We ran PBEsol on BaPbTi₂O₆ (Pmm2, orthorhombic) (uniaxial strain ∥ [001]: -2%) and found that its computed E_g^dir is 2.072 eV.